Simulation summary

At the HSE06 level, Zn4OTe3 in P-43m, no. 215 (remark: doubtful: it includes the strain energy of another functional's geometry) shows a formation energy of -0.64 eV/atom.